Calculated properties

| Crystal | System | Functional | Remark | Smallest bond length between B of the adsorbate and Mo of the surface [Å] | Smallest bond length between H of the adsorbate and Mo of the surface [Å] | Longest intra-adsorbate B-H bond length [Å] |
|---|---|---|---|---|---|---|
| BH₃* on Mo(110) at an acac precoverage of 2.3 nm⁻² | 1.75 nm² cell, acac: acetylacetonate | rev-vdW-DF2 | the layer has a lower arrangement that the search missed | 2.27 | 1.97 | 1.29 |